Calculated properties

zircon-type NdO₄V, temperature: 300
functional: hybrid DFT (HSE06)
c-axis κl at T = 300 K obtained by solving the BTE at the HSE06 level: 10.13 W m⁻¹ K⁻¹